Relaxed structures from a DFT study of a Si vacancy near the interface of HfO2/SiO2 on Si(110)

They can include metastable forms and reference structures, such as a clean host or a free molecule. Learned potentials proposed many of the starting structures, and made any amorphous part.

A periodic cell (H8Hf68O260Si243, charge -1, net moment 1 μB), relaxed in HSE06:
579
Lattice="10.8885 11.549 0 -10.8885 11.549 0 -0.6497 0.8591 35.8661" pbc="T T T"
O 0.011 0.152 0.051
Si 2.376 5.82 0.219
Si 2.392 17.416 0.206
Si -2.845 5.961 0.319
Si -4.144 7.939 0.263
Si 1.166 7.886 0.341
Si 6.683 7.967 0.271
Si -8.283 9.838 0.335
Si 2.531 9.846 0.262
Si -2.975 10.018 0.335
Si -4.131 15.507 0.342
Si -2.882 17.552 0.287
Si 7.874 10.024 0.38
Si 6.818 15.467 0.439
Si 1.175 19.476 0.356
Si -4.38 11.909 0.52
Si -2.788 13.591 0.511
Si -8.3 13.652 0.51
Si 2.603 13.688 0.484
Si 1.086 3.894 0.579
Si 1.24 11.776 0.56
Si 6.508 11.928 0.576
Si 1.116 15.49 0.551
Si 8.172 13.553 0.748
Si -9.549 11.701 1.021
Si 3.915 5.952 2.097
Si 3.929 17.509 2.093
Si -5.535 7.87 2.189
Si 5.278 7.899 2.185
Si -6.932 9.747 2.25
Si 3.866 9.792 2.236
Si -1.533 5.923 2.293
Si -0.179 7.887 2.297
Si -1.556 9.836 2.266
Si -5.512 15.633 2.269
Si 5.337 15.613 2.291
Si -1.563 17.543 2.274
Si -0.202 19.513 2.288
Si -1.609 21.442 2.292
Si -5.698 11.747 2.395
Si -0.128 11.714 2.444
Si 5.154 11.744 2.42
Si -1.455 13.645 2.412
Si -6.908 13.75 2.363
Si 3.922 13.722 2.401
Si -0.209 15.611 2.442
Si -0.264 3.927 2.467
Si -1.314 1.814 2.595
Si -9.811 11.804 3.584
Si 2.568 5.974 4.11
Si -8.396 9.888 4.096
Si 2.571 17.554 4.103
Si -2.879 5.972 4.213
Si -4.252 7.871 4.166
Si 1.178 7.883 4.211
Si 6.587 7.885 4.154
Si -2.898 9.802 4.202
Si 2.545 9.789 4.202
Si 7.948 9.806 4.199
Si -4.247 11.73 4.233
Si -8.399 13.665 4.156
Si -2.91 13.666 4.249
Si 7.967 13.672 4.246
Si -4.225 15.624 4.222
Si 6.643 15.613 4.231
Si -2.891 17.553 4.205
Si 1.189 19.475 4.179
Si 1.196 4.072 4.267
Si 1.232 11.734 4.303
Si 6.615 11.743 4.255
Si 2.518 13.712 4.273
Si 1.193 15.649 4.299
Si -0.155 0.201 5.782
Si -7.019 9.835 6.048
Si -1.535 2.102 6.136
Si -1.53 5.963 6.132
Si 3.891 5.964 6.081
Si -5.652 7.911 6.056
Si -0.166 7.88 6.143
Si 5.252 7.878 6.086
Si -1.539 9.802 6.133
Si 3.914 9.806 6.124
Si -5.638 11.74 6.116
Si 5.249 11.744 6.145
Si -7.016 13.65 6.076
Si -5.649 15.582 6.09
Si 5.263 15.614 6.127
Si -1.535 17.549 6.123
Si 3.895 17.531 6.078
Si -0.162 19.461 6.111
Si -1.531 21.386 6.078
Si -0.174 4.039 6.186
Si -0.184 11.738 6.153
Si -1.531 13.679 6.166
Si 3.913 13.686 6.155
Si -0.183 15.623 6.207
Si -9.712 11.739 7.793
Si -2.926 5.983 8.016
Si 2.556 5.951 8.048
Si -4.313 7.893 7.99
Si 1.212 7.894 8.049
Si 6.603 7.896 7.999
Si -8.335 9.838 8
Si -2.938 9.805 8.04
Si 7.975 9.819 8.01
Si -4.282 11.749 8.034
Si 1.211 11.741 8.019
Si 6.616 11.75 8.047
Si -8.347 13.657 8.007
Si -4.286 15.589 8.018
Si 6.629 15.589 8.039
Si -2.927 17.525 8.01
Si 2.556 17.521 8.044
Si 1.209 19.461 8.023
Si 1.191 4.035 8.107
Si 2.561 9.816 8.055
Si -2.913 13.676 8.082
Si 2.551 13.682 8.067
Si 7.999 13.665 8.074
Si 1.192 15.603 8.126
Si -0.195 23.276 9.719
Si -1.498 5.992 9.878
Si -5.668 7.89 9.917
Si -0.161 7.911 9.949
Si 5.237 7.885 9.924
Si -5.644 11.749 9.946
Si -0.213 11.726 9.851
Si -1.5 17.541 9.874
Si -0.161 19.464 9.927
Si -1.548 21.372 9.921
Si -1.496 2.11 9.978
Si -0.182 4.064 10.036
Si 3.9 5.93 10.005
Si -7.011 9.831 9.976
Si -1.558 9.812 9.95
Si 3.894 9.822 10.013
Si 5.25 11.75 9.957
Si -7.028 13.673 9.966
Si -1.508 13.669 9.993
Si 3.876 13.684 10.01
Si -5.611 15.566 9.963
Si 5.293 15.573 9.979
Si 3.898 17.478 10.004
Si -0.184 15.619 10.051
Si -9.791 11.728 11.647
Si -4.21 7.877 11.748
Si 1.103 11.728 11.735
Si -2.823 5.997 11.768
Si 6.69 7.879 11.751
Si -4.249 11.764 11.825
Si 6.65 11.766 11.827
Si -8.539 13.709 11.805
Si 2.353 13.714 11.84
Si -4.063 15.564 11.765
Si 6.839 15.567 11.777
Si -2.826 17.54 11.764
Si 1.221 19.41 11.838
Si 1.222 7.861 11.856
Si -8.396 9.841 11.914
Si -2.881 9.822 11.909
Si 2.498 9.837 11.945
Si 8.021 9.827 11.886
Si 8.092 13.6 11.942
Si 2.529 5.936 11.962
Si -2.809 13.601 11.955
Si 2.529 17.485 11.962
Si 1.013 4.064 12.091
Si 1.012 15.615 12.105
Si -5.539 15.639 13.494
Si 5.362 15.643 13.507
Si -5.526 8.003 13.648
Si -5.765 11.971 13.579
Si 5.139 11.974 13.583
Si -7.078 13.883 13.563
Si 3.825 13.887 13.585
Si -0.153 23.26 13.619
Si 5.371 8.005 13.652
Si -6.826 9.909 13.698
Si 4.077 9.915 13.714
Si -0.158 11.705 13.679
Si -0.105 19.326 13.742
Si -1.628 5.987 13.771
Si 4.058 6 13.773
Si -0.104 7.778 13.759
Si -1.429 9.682 13.809
Si -1.632 17.535 13.766
Si 4.057 17.547 13.775
Si -1.419 21.237 13.785
Si -1.685 1.891 14.066
Si -0.465 3.983 14.114
Si -1.691 13.442 14.083
Si -0.467 15.535 14.122
O -9.686 11.873 14.604
O 1.197 11.853 14.662
H -5.046 12.202 14.833
H 5.857 12.206 14.837
H -2.613 6.192 14.87
O -4.567 8.347 14.941
O 6.33 8.345 14.945
H -2.615 17.75 14.864
O -7.619 14.328 15.093
O 3.29 14.326 15.118
O 0.796 7.802 15.17
O -5.274 15.49 15.164
O 5.626 15.506 15.178
O 0.788 19.34 15.158
O -2.162 20.9 15.229
O 3.5 5.471 15.267
O -2.166 9.331 15.252
O -7.077 9.668 15.325
O 3.833 9.699 15.344
O 3.501 17.02 15.271
O -2.654 13.019 15.386
O 8.248 13.011 15.373
O 0.209 4.22 15.633
O 0.214 15.772 15.638
Si -6.795 15.572 15.812
Si 4.105 15.58 15.826
Si -3.639 9.229 15.913
Si 7.263 9.235 15.907
O -4.05 10.791 16.114
O 6.843 10.793 16.12
Si -9.651 11.54 16.171
Si 1.23 11.526 16.229
O 0.408 21.709 16.311
O 0.402 10.147 16.381
Si 0.895 8.615 16.549
Si 0.879 20.178 16.523
Si -3.273 12.133 16.616
Si 7.623 12.138 16.61
Si -7.482 9.891 16.849
Si 3.421 9.894 16.867
O -8.208 11.341 16.858
O 2.676 11.334 16.908
O -10.372 12.694 16.982
O 0.505 12.692 17.015
Si -0.16 4.482 17.171
O 2.393 8.666 17.16
Si -0.148 16.045 17.175
O 2.366 20.226 17.159
O -1.517 5.358 17.349
O -3.722 8.489 17.334
O 7.191 8.488 17.326
O -6.852 15.456 17.404
O 4.046 15.472 17.418
O -1.503 16.925 17.352
O -4.346 12.971 17.522
O 6.552 12.982 17.514
O -2.1 11.654 17.631
O 8.795 11.663 17.628
O -0.102 19.613 17.649
O -0.064 8.016 17.674
O -0.475 3.144 18.016
O 1.023 5.241 17.976
O -0.469 14.714 18.028
O 1.04 16.808 17.971
O -6.41 9.903 18.063
O 4.498 9.902 18.077
Si 0.488 1.916 18.374
Si 0.482 13.48 18.396
O -3.847 5.889 18.648
O -3.843 17.441 18.638
Si -2.258 5.749 18.706
Si -2.255 17.305 18.706
O -8.95 13.859 18.994
O 1.935 13.871 19.007
Si -4.363 13.36 19.101
Si 6.525 13.366 19.095
O -1.913 7.327 19.151
Hf -4.034 7.944 19.167
Si -0.412 7.995 19.227
O -1.912 18.88 19.157
Hf -4.034 19.494 19.156
Si -0.419 19.567 19.208
O -3.585 14.73 19.337
O 7.307 14.732 19.341
Hf -7.233 15.261 19.323
Hf 3.654 15.271 19.334
Hf -1.756 11.137 19.482
Hf 9.123 11.148 19.481
O -0.091 1.004 19.619
Si 1.229 5.522 19.578
Si -6.669 9.495 19.63
Si 4.218 9.488 19.639
O -0.098 12.566 19.638
Si 1.242 17.106 19.571
O -6.111 7.922 19.669
O 4.777 7.917 19.667
O -5.869 13.608 19.745
O 5.018 13.616 19.741
O 2.814 5.549 19.799
O 2.827 17.122 19.804
O -3.162 9.631 19.863
O 7.713 9.638 19.851
O 0.594 18.556 19.943
O 0.573 6.964 19.976
O -0.508 9.434 19.961
O -3.605 12.178 19.962
O 7.272 12.178 19.956
O -0.52 20.997 19.958
O -1.899 4.993 20.092
O -8.151 9.806 20.136
O 2.733 9.802 20.134
O -1.905 16.545 20.091
O 0.561 4.353 20.468
O 0.565 15.953 20.469
O -5.876 16.343 20.493
O 5.013 16.341 20.509
Hf -3.899 4.561 20.73
O -5.642 10.162 20.68
O 5.231 10.151 20.705
Hf -3.901 16.11 20.724
O -4.19 6.73 21.016
O -4.19 18.277 21.01
Hf -9.281 13.02 21.066
Hf 1.621 13.011 21.069
O -7.886 14.497 21.117
O 3.008 14.499 21.125
Hf 4.501 6.652 21.422
Hf 4.494 18.205 21.422
O -1.845 11.293 21.523
O 9.031 11.299 21.526
Hf -3.97 10.773 21.578
Hf 6.913 10.768 21.575
O -7.721 12.036 21.79
O 3.185 12.033 21.793
Hf -0.793 4.659 21.923
Hf -0.792 16.238 21.925
O 3.099 7.973 22.025
O -10.173 11.202 21.992
O 0.731 11.201 21.988
Hf -6.298 13.653 21.973
Hf 4.598 13.655 21.975
O 3.092 19.525 22.033
O -1.341 7.466 22.109
Hf -8.404 10.004 22.143
Hf 2.499 10.001 22.146
O -4.501 14.621 22.063
O 6.395 14.617 22.069
O -1.338 18.997 22.099
Hf -0.889 9.446 22.231
Hf -0.9 20.987 22.221
O -2.808 5.038 22.522
O -2.817 16.588 22.53
O -3.104 9.221 22.581
O -5.228 12.007 22.624
O 5.676 12.012 22.634
O -3.105 20.756 22.551
O -1.439 2.88 22.705
O -1.426 14.452 22.699
O 1.017 2.152 22.832
O 3.408 5.583 22.794
Hf -3.152 7.135 22.812
O 1.028 13.704 22.825
O 3.404 17.14 22.799
Hf -3.153 18.683 22.81
O 0.958 8.789 22.946
O 0.945 20.338 22.943
O 0.524 5.557 22.975
O 0.526 17.112 22.995
O -5.282 7.407 23.107
O 5.611 7.405 23.105
Hf -0.742 12.439 23.242
Hf 10.141 12.427 23.254
Hf 1.789 6.981 23.45
Hf 1.784 18.539 23.46
O -7.13 14.44 23.718
O 3.767 14.447 23.718
Hf -3.304 14.47 23.748
O -7.099 10.028 23.76
O 3.807 10.026 23.763
Hf 7.579 14.46 23.766
O -1.097 10.501 23.892
O 8.251 12.54 23.928
O -2.643 12.552 23.881
O -1.121 22.027 23.89
O -4.908 16.245 24.46
O 5.982 16.241 24.455
Hf -6.873 16.388 24.534
Hf 4.017 16.394 24.533
Hf -6.009 8.498 24.628
Hf 4.89 8.494 24.63
O -4.604 10.127 24.644
O 6.309 10.123 24.646
Hf -5.913 11.683 24.581
Hf 5.002 11.68 24.591
Hf -8.978 13.839 24.749
Hf 1.929 13.841 24.742
O -2.556 6.723 24.756
O 3.343 7.119 24.829
O -4.827 13.424 24.806
O 6.063 13.431 24.823
O -2.551 18.326 24.766
O 3.33 18.668 24.844
O -10.688 12.686 25.027
O 0.219 12.696 25.01
O 2.096 4.271 25.277
O -7.75 12.331 25.268
O 3.164 12.331 25.271
O 2.095 15.825 25.27
O 0.699 6.79 25.359
Hf -2.604 10.523 25.425
Hf 8.3 10.549 25.45
O 0.681 18.36 25.38
O -2.932 15.082 25.646
O -2.932 3.53 25.659
Hf -3.745 5.454 26.019
O -5.028 7.093 26.006
O -1.198 9.182 25.991
Hf -3.726 17.009 26.016
O -5.02 18.637 26.009
Hf -1.079 7.31 26.121
Hf -1.081 18.92 26.145
O -1.128 20.812 26.063
O -1.962 12.006 26.468
O 8.897 12.035 26.521
O -6.39 9.233 26.597
O 4.516 9.234 26.605
O -5.636 11.808 26.642
O 3.898 5.415 26.658
O 5.295 11.812 26.658
Hf -4.443 13.908 26.746
O 3.898 16.962 26.658
Hf 1.76 5.673 26.816
Hf 6.47 13.897 26.775
Hf 1.76 17.223 26.81
O -9.286 13.595 26.906
O 1.621 13.6 26.892
O 7.376 9.83 27.095
O -3.522 9.858 27.096
Hf -10.979 12.078 27.094
Hf -0.072 12.068 27.054
O -6.471 14.116 27.221
O 4.434 14.106 27.239
O -2.296 6.124 27.332
O -2.289 17.695 27.328
O -9.148 10.838 27.392
O 1.753 10.833 27.386
Hf -7.63 12.352 27.428
Hf 3.271 12.353 27.427
O -4.649 15.837 27.409
O 6.235 15.832 27.415
Hf -6.442 7.341 27.468
Hf 4.464 7.336 27.471
O 0.159 4.667 27.589
O 2.455 7.541 27.607
O 0.156 16.235 27.589
O 2.435 19.09 27.628
Hf -5.181 10.207 27.919
Hf 5.726 10.198 27.931
O -0.109 7.407 27.977
O -0.137 18.992 28.014
Hf 1.129 9.033 28.281
Hf 1.114 20.606 28.31
Hf -6.475 15.74 28.441
Hf 4.414 15.739 28.448
O -0.412 1.775 28.52
O 2.475 4.556 28.484
O -0.478 10.451 28.494
O -4.022 13.179 28.499
O -0.409 13.312 28.476
O 2.472 16.098 28.476
O 6.885 13.251 28.567
O -0.437 22.073 28.611
Hf 1.057 3.051 28.734
Hf 1.046 14.601 28.716
O -5.568 8.512 28.941
Hf -1.117 5.657 28.991
O 5.346 8.501 28.95
O -6.588 11.44 29.025
O 4.307 11.441 29.023
Hf -1.114 17.238 28.998
O -5.981 17.617 29.042
O 4.904 17.622 29.038
O -8.243 13.376 29.286
O 2.64 13.38 29.276
O -2.595 4.562 29.741
O -2.802 11.307 29.684
O 8.071 11.319 29.701
O -2.635 16.196 29.748
Si -1.338 10.659 29.863
Si -3.546 12.716 29.959
Si 7.333 12.723 30.014
Si -1.357 22.229 29.951
O 1.756 8.938 30.082
O 0.196 15.9 30.142
O 1.76 20.534 30.107
O 0.219 4.349 30.157
O -6.196 14.844 30.333
O 4.686 14.852 30.349
O -1.616 9.205 30.41
O -1.669 20.738 30.371
O -1.177 6.753 30.628
Hf -5.534 7.237 30.648
Hf -6.762 12.688 30.615
Hf 4.111 12.693 30.608
O -2.538 13.765 30.629
Hf 5.363 7.223 30.657
O -1.154 18.309 30.658
O 8.35 13.712 30.765
O -0.42 11.52 30.867
O -4.835 12.465 30.889
O 6.03 12.455 30.918
O -3.668 7.599 31.003
Si -2.691 3.738 31.119
Si -2.713 15.308 31.087
O -3.664 19.113 31.052
O -0.549 23.039 31.089
Si -2.106 7.917 31.221
Si -2.103 19.465 31.234
O -6.886 8.414 31.407
O 4 8.399 31.396
Si 2.406 8.484 31.511
Si 2.411 20.066 31.532
O 0.445 2.321 31.661
Si 0.077 3.905 31.73
O 0.439 13.888 31.659
Si 0.058 15.468 31.719
Si -5.695 15.591 31.739
Si 5.205 15.61 31.745
O -6.047 17.14 31.718
O 4.84 17.156 31.715
O 1.816 7.041 31.941
O -4.097 15.448 31.897
O 6.804 15.489 31.894
O 1.798 18.626 31.939
O -1.47 4.11 32.135
O 3.308 11.779 32.139
Si -0.2 12.465 32.142
O -1.494 15.649 32.119
O -7.516 11.768 32.173
Si -11.049 12.488 32.288
O 1.14 4.657 32.677
O 1.993 9.526 32.656
O 1.111 16.237 32.665
O 2.024 21.099 32.698
O -1.927 8.283 32.782
O -6.47 14.65 32.831
O -1.896 19.893 32.775
O -1.592 12.657 32.931
O 4.46 14.674 32.858
O 0.882 11.806 33.12
Si 1.305 6.191 33.208
Si -8.526 11.042 33.212
Si 2.292 11.03 33.153
O -9.909 11.858 33.213
Si 1.288 17.77 33.202
O 9.52 12.795 33.293
O -0.174 6.605 33.663
O -0.186 18.181 33.677
Si -1.311 7.64 34.108
Si -1.298 19.251 34.109
O 2.268 6.396 34.508
Si -1.917 12.698 34.509
Si -6.558 14.581 34.466
Si 4.414 14.614 34.492
O 2.267 17.983 34.492
O 2.745 10.92 34.712
O -8.088 10.931 34.775
Si 9.062 12.676 34.831
O -2.449 6.831 34.911
H -5.7 8.761 34.942
H 5.136 8.786 34.941
O -2.694 11.327 34.9
O 8.154 11.329 34.945
O -2.739 14.037 34.917
O -8.105 14.533 34.937
O -2.459 18.47 34.906
O -0.634 8.799 35.009
O -5.84 13.225 34.996
O 5.082 13.24 35.031
O 2.869 14.643 34.97
O -5.816 15.939 34.975
O 5.217 15.931 34.997
O -0.595 20.405 34.995
O -0.499 12.813 35.23
O 8.267 14.046 35.162
H -0.457 4.583 35.266
H -0.469 16.179 35.272
